Calculated properties

crystal & space group & functional & result \\
\hline
monoclinic KGdW2O8 & C2/c & r²SCAN & number of electrons in occupied 3p states per K atom 6.0; potassium 3p band centre (filled states only, valence band top at zero) -11.01 eV; number of electrons in occupied 5d states per Gd atom 1.1; gadolinium 5d band centre (filled states only, valence band top at zero) -2.59 eV; number of electrons in occupied 4f states per Gd atom 7.1; gadolinium 4f band centre (filled states only, valence band top at zero) -1.85 eV \\
orthorhombic Fr2S2 & Immm & r2SCAN+rVV10 & number of electrons in occupied 3p states per S atom 4.9; sulfur 3p band centre (filled states only, valence band top at zero) -2.28 eV \\